Simulation summary

We ran TASK on Al substituting for V in Sr3V2O8 (R-3m) (25% Al) and found that its total magnetic moment per cell is 2 μ_B.
When the neutral point defect V_Mg (next to 1 Ir, 3 Mg and 12 Zn) in Zn8IrMg3 (Cm) (supercell of 36 atoms) is calculated with r2SCAN+SOC, the near-Fermi-level density of states (DOS, window half-width ≈ 0.4 eV) is 0.203 states/eV per atom.